Si$_{0.5}$Ge$_{0.5}$(100)-(2×1):F (one F per dimer atom), etch step (*Si)SiF3 + *Ge-F → *Si-*Ge + SiF4(g), where the two that stay were already bonded before the step (SiF4 leaving, with a neighbour's F; once the site has reacted with 2 F2), on the Si atom starting with three Si–F bonds (1.56, 1.58, 1.60 Å) and one Si–Si bond (2.33 Å), rupture of the 2.33 Å bond, 1.22 nm² per cell
functional: RPBE//r2SCAN+rVV10
remark: not checked against measurements; may include the relief of strain in an etched pit; one random arrangement of the alloy
reaction energy (to the adsorbed products, before desorption): -0.42 eV

three-N-backbonded Ga dangling bond plus NH$_2$ near the interface between Si$_3$N$_4$ and the polar faces of GaN, at a depth of 0.6 Å in GaN, measured from interface 1 between its Ga face (0001) and Si$_3$N$_4$
functional: DFT-r2SCAN
remark: one site in one model; the site was built around H, so may be tight; a lower structure may be missing; the passivant also bonds to other atoms; its depth differs with its charge; not checked against measurements
passivation reaction energy (negative if exothermic) exchanging atoms with N2 molecules and H2 molecules (Fermi level at mid-gap of GaN): -2.32 eV
passivation reaction energy (negative if exothermic) from NH3, releasing 1/2 H2 (Fermi level at mid-gap of GaN): -1.34 eV

bilayer of BiTeCl (Te-Bi-Cl from the bottom) in AbC AcB stacking, site order: bottom to top, uppercase = anion
functional: r2SCAN+rVV10
remark: not checked against measurements
valence band maximum relative to the vacuum above (at 0.28 of the way from Γ to K): -7.105 eV
share of the valence band maximum on layer 1 from the bottom: 3 %
share of the valence band maximum on layer 2 from the bottom: 97 %
conduction band minimum relative to the vacuum above (at Γ): -5.897 eV
share of the conduction band minimum on layer 1 from the bottom: 95 %
share of the conduction band minimum on layer 2 from the bottom: 5 %

fluorine-passivated Ge(100)-2×1 surface with one fluorine atom on each dimer atom, etch step (*Ge)2GeF2 + Br2(g) → (*Ge)GeBrF2 + *GeBr (Br2 breaking the Ge-Ge back bond; once the site has reacted with 1 F2), in-plane cell area of 1.28 nm²
functional: r2SCAN+rVV10
zero-point correction to the adsorption energy before reaction: 0.02 eV
zero-point correction to the reaction energy (from the separated reactants to the product): 0.03 eV

gas-phase protolysis InCp + PH$_3$ → In(PH$_2$) + CpH
functional: CCSD(T)//ωB97X-D3(BJ)
remark: the same calculation in ωB97M-V missed its lab check on activation energies; its basis overbinds saddles with such heavy atoms, so the barrier is probably too low
activation enthalpy at 298 K (from separated reactants, singlet path): 142.7 kJ/mol

bare W(110) surface, one impact of a neutral 50 eV Ar atom, at peak projectile force in an impact at 55° to the surface normal on a slab at 0 K, incoming line at perpendicular distances of 1.26 and 1.01 Å from two uppermost W atoms
functional: RPBE on r2SCAN geometries
remark: not checked against measurements; one trajectory, not a mean
potential energy (relative to the slab at rest and the projectile far away): 18.21 eV

aluminum nitride, defect pair of Li replacing Al and S replacing N, charge +2, spin 3/2, about C3v symmetry, nucleus: N with 4 Al at 1.87 to 1.90 Å, 2.91 Å from the atom with the most spin, mean of 6 alike
functional: DFT-HSE06
remark: the ground state is unsure
isotropic ¹⁴N hyperfine coupling a: 0.78 MHz
axial ¹⁴N hyperfine coupling b (A∥ = a + 2b): 0.72 MHz
quadrupole coupling eQVzz/h of ¹⁴N: 0.10 MHz
net spin on the atom (in its Voronoi cell): 0.036 electrons
net s spin on the atom (in its PAW sphere): 0.001 electrons
net p spin on the atom (in its PAW sphere): 0.027 electrons

oxygen interstitial near the heterointerface of an amorphous Al$_2$O$_3$ film on amorphous InGa$_3$Zn$_2$O$_8$, interface 1, depth 5.8 Å (a-InGa$_3$Zn$_2$O$_8$), coordinated by 1 O at charge +2 and by 1 Ga, 2 In, 1 Zn at charge -2
functional: HISS
remark: one site in one model; the defect moves or rebonds away from this site; its depth differs with its charge; the same calculation in HSE06 missed its lab check
transition level above valence band of amorphous InGa3Zn2O8 (0/-2): 2.20 eV

a-In-Zn-O (cation ratio In:Zn = 1:3), O atom (neighbours Zn at 1.86 Å (which has 3 O), Zn at 1.95 Å (4 O), Zn at 2.02 Å (4 O), Zn at 2.12 Å (5 O); 2.69 Å from the defect) at an O vacancy (charge +2; the missing O was bonded to 1 In and 3 Zn; nearest metals Zn at 2.2 Å, Zn at 2.4 Å, Zn at 2.4 Å, In at 2.6 Å and Zn at 3.1 Å)
functional: r2SCAN ΔSCF
remark: not checked against measurements; a learned potential made the glass; without the cell's charged background, about 0.2 eV higher per unit of positive charge
core-level O 1s binding-energy shift (relative to its element's mean in the defect-free film): 0.12 eV

amorphous Ga$_2$O$_3$, O atom (bonded to 3 Ga; to 2 Ga without the defect; 3.02 Å from the defect) at interstitial H (charge +1; as a hydroxyl; nearest metals Ga at 2.4 Å, Ga at 2.5 Å, Ga at 2.8 Å, Ga at 3.0 Å and Ga at 3.1 Å)
functional: LAK on r2SCAN geometries
remark: such values missed their lab check; a learned potential made the glass; includes a lasting rearrangement of the glass
quadrupole coupling C_Q of ¹⁷O: 5.40 MHz

the reaction Ir(Cp)* → Ir* + (Cp)* on Ir(100)
functional: r2SCAN+rVV10//rev-vdW-DF2
remark: this method puts whole depositions too far uphill
reaction energy (each species adsorbed separately): -0.14 eV

amorphous In-Ga-Zn oxide (In:Ga:Zn = 1:1:4), In atom (bonded to 6 O at 2.14 to 2.52 Å), defect-free, quenched sample 6
functional: LAK on r2SCAN geometries
remark: such values missed their lab check, which had only other elements; a learned potential made the glass
quadrupole coupling C_Q of ¹¹⁵In: 190 MHz

ordered Mg$_{0.125}$Zn$_{0.875}$Se in F$\bar{4}$3m, cubic, B replacing Mg, chemically ordered alloy
functional: r2SCAN with HSE06 band edges
remark: this method missed its lab check
highest stable charge: 1 e
lowest stable charge: 0.00 e

Ti diffusion along the coincidence interface of Mo(110) with Ti-terminated TiN(111), 14:13 heterointerface supercell, azimuthal angle 0.8°, misfit strain of 0.2% and -2.7% accommodated in TiN
functional: DFT-r2SCAN
remark: this method missed its lab check; an idealized interface
activation energy including any defect formation (along [-111]): 4.35 eV
activation energy including any defect formation (along [1-12]): 4.35 eV
activation energy in the easiest direction minus the bulk's: -0.21 eV
activation energy in the easiest direction minus the bulk's, plus the segregation energy: -0.05 eV

aluminum antimonide, H interstitial, q = +1, n$_{def}$ = 1 × 10²⁰ cm⁻³, no scattering by free carriers
functional: r2SCAN + T-matrix and Boltzmann transport
remark: this method missed its lab check on dopants that give free carriers; the defect's scattering is probably a little low; rough, as an atom is too loosely held to be harmonic
lattice thermal conductivity at 200 K: 54.1 W/(m K)
lattice thermal conductivity at 400 K: 29.5 W/(m K)
lattice thermal conductivity at 600 K: 19.7 W/(m K)

non-crystalline In–Ga–Zn oxide with [In]:[Ga]:[Zn] = 1:4:1, O atom (neighbours Ga at 1.91 Å (which has 5 O), In at 2.06 Å (5 O), In at 2.15 Å (5 O); 3.54 Å from the defect) at an O vacancy (charge 0; the missing O was bonded to 1 In, 2 Ga and 1 Zn; nearest metals Ga at 1.5 Å, Zn at 1.8 Å, In at 2.3 Å, Ga at 2.8 Å and Zn at 3.1 Å), broadening of 1 eV, energy axis shifted so the ZnO peak matches experiment
functional: r2SCAN with a full core hole
remark: not checked against measurements; a learned potential made the glass
peak cross-section of the O K-edge absorption (1st of 2 peaks): 0.77 Mb
peak cross-section of the O K-edge absorption (2nd of 2 peaks): 0.83 Mb